Computed values

* Sc2ZrN3 [P-3m1], (10-10) surface, 13.8 Å film: DFT-HSE06 electron work function 3.95 eV